{"formula": "ScAlN2", "sg": "P3m1", "case": "at 3 GPa", "xc": "LDA", "orientationally averaged electronic relative permittivity εr,∞": 5.930}